Compound, System, Functional, Remark, Result
Mg-Si co-doped wurtzite AlN with 8.33% Mg and 8.33% Si on the cation sites, "stress-free, one quasi-random Al40Mg4Si4N48 cell, single domain", hybrid DFT (HSE06), the same calculation in r2SCAN+rVV10 missed its lab check, "33 component of the piezoelectric strain tensor d 5.5 pm/V; 31 component of the piezoelectric strain tensor d -2.3 pm/V; 15 component of the piezoelectric strain tensor d -2.7 pm/V; effective piezoelectric coefficient d33,f of a clamped film along c 4.18 pm/V"
wurtzite-structure GaN with 6.25% anion-site occupancy by oxygen and 2.08% charge-compensating metal-site vacancies, "stress-free, Ga47N45O3 cell, single domain", DFT (PBEsol), the same calculation in r2SCAN+rVV10 missed its lab check, "33 component of the piezoelectric strain tensor d 2.8 pm/V; 31 component of the piezoelectric strain tensor d -1.6 pm/V; 15 component of the piezoelectric strain tensor d -3.5 pm/V; effective piezoelectric coefficient d33,f of a clamped film along c 2.00 pm/V"
Be-Si co-doped wurtzite GaN with 12.5% Be and 12.5% Si on the cation sites, "stress-free, one quasi-random Ga36Be6Si6N48 cell, single domain", DFT (r2SCAN), the same calculation in r2SCAN+rVV10 missed its lab check, "33 component of the piezoelectric strain tensor d 1.6 pm/V; 31 component of the piezoelectric strain tensor d -1.0 pm/V; 15 component of the piezoelectric strain tensor d -2.1 pm/V; effective piezoelectric coefficient d33,f of a clamped film along c 1.12 pm/V"
wurtzite GaN with Be on 8.33% of the cation sites and O on 8.33% of the anion sites, "stress-free, one quasi-random Ga44Be4N44O4 cell, single domain", r2SCAN+rVV10, this method missed its lab check, "33 component of the piezoelectric strain tensor d 2.7 pm/V; 31 component of the piezoelectric strain tensor d -0.6 pm/V; 15 component of the piezoelectric strain tensor d -1.3 pm/V; effective piezoelectric coefficient d33,f of a clamped film along c 2.41 pm/V"
HfO2 (polar orthorhombic Pca2₁) doped with Sr on 3.12% of the cation sublattice and charge-balanced by vacancies on 1.56% of O sites, "stress-free, one quasi-random Hf31SrO63 cell, single domain, axis 1 the long one and 3 along the polarization as counted from fluorite", hybrid DFT (HSE06), not checked against measurements, "33 component of the piezoelectric strain tensor d -1.6 pm/V; 31 component of the piezoelectric strain tensor d -3.7 pm/V; 32 component of the piezoelectric strain tensor d -2.0 pm/V; 15 component of the piezoelectric strain tensor d -3.9 pm/V; 24 component of the piezoelectric strain tensor d 4.8 pm/V; effective piezoelectric coefficient d33,f of a clamped film along c -3.22 pm/V"
Mg-Ta co-doped wurtzite GaN with 4.17% Mg and 2.08% Ta on the cation sites, "stress-free, one quasi-random Ga45Mg2TaN48 cell, single domain", DFT (LDA), the same calculation in r2SCAN+rVV10 missed its lab check, "33 component of the piezoelectric strain tensor d 3.2 pm/V; 31 component of the piezoelectric strain tensor d -1.6 pm/V; 15 component of the piezoelectric strain tensor d -3.5 pm/V; effective piezoelectric coefficient d33,f of a clamped film along c 2.33 pm/V"
"wz-AlN with B on 8.33% of all cation sites, added plane by plane to adjacent (0001) layers", "stress-free, Al44B4N48 cell, single domain", DFT (r2SCAN), the same calculation in r2SCAN+rVV10 missed its lab check, "33 component of the piezoelectric strain tensor d 4.8 pm/V; 31 component of the piezoelectric strain tensor d -1.9 pm/V; 15 component of the piezoelectric strain tensor d -1.7 pm/V; effective piezoelectric coefficient d33,f of a clamped film along c 3.70 pm/V"
wurtzite ZnO with Li on 4.17% of the cation sites and Sc on 4.17% of the cation sites, "stress-free, one quasi-random Zn44Li2Sc2O48 cell, single domain", DFT (LDA), the same calculation in r2SCAN+rVV10 missed its lab check, "33 component of the piezoelectric strain tensor d 13.7 pm/V; 31 component of the piezoelectric strain tensor d -6.7 pm/V; 15 component of the piezoelectric strain tensor d -13.8 pm/V; effective piezoelectric coefficient d33,f of a clamped film along c 6.40 pm/V"
polar orthorhombic HfO2 containing Si on 6.25% of cation sites and uncompensated V_O on 3.12% of O sites, "stress-free, one quasi-random Hf30Si2O62 cell, single domain, axis 1 the long one and 3 along the polarization as counted from fluorite", hybrid DFT (HSE06), not checked against measurements, "33 component of the piezoelectric strain tensor d -3.2 pm/V; 31 component of the piezoelectric strain tensor d -3.9 pm/V; 32 component of the piezoelectric strain tensor d 0.0 pm/V; 15 component of the piezoelectric strain tensor d -4.8 pm/V; 24 component of the piezoelectric strain tensor d 8.8 pm/V; effective piezoelectric coefficient d33,f of a clamped film along c -4.10 pm/V"
polar orthorhombic (Pca21) Hf0.5Zr0.5O2 with Si on 3.12% of the cation sites, "stress-free, one quasi-random Zr16Hf15SiO64 cell, single domain, axis 1 the long one and 3 along the polarization as counted from fluorite", DFT (PBEsol), not checked against measurements, "33 component of the piezoelectric strain tensor d -1.7 pm/V; 31 component of the piezoelectric strain tensor d -2.4 pm/V; 32 component of the piezoelectric strain tensor d -2.5 pm/V; 15 component of the piezoelectric strain tensor d -2.1 pm/V; 24 component of the piezoelectric strain tensor d 9.2 pm/V; effective piezoelectric coefficient d33,f of a clamped film along c -3.40 pm/V"
wurtzite AlN with 20.8% Sc on the cation sublattice, "stress-free, one quasi-random Al38Sc10N48 cell, single domain", r2SCAN+rVV10, -, "33 component of the piezoelectric strain tensor d 11.7 pm/V; 31 component of the piezoelectric strain tensor d -4.5 pm/V; 15 component of the piezoelectric strain tensor d -2.7 pm/V; effective piezoelectric coefficient d33,f of a clamped film along c 7.56 pm/V"
Ca-Sn co-doped wurtzite GaN with 12.5% Ca and 12.5% Sn on the cation sites, "stress-free, one quasi-random Ga36Ca6Sn6N48 cell, single domain", hybrid DFT (HSE06), the same calculation in r2SCAN+rVV10 missed its lab check, "33 component of the piezoelectric strain tensor d 5.2 pm/V; 31 component of the piezoelectric strain tensor d -2.3 pm/V; 15 component of the piezoelectric strain tensor d -3.8 pm/V; effective piezoelectric coefficient d33,f of a clamped film along c 3.55 pm/V"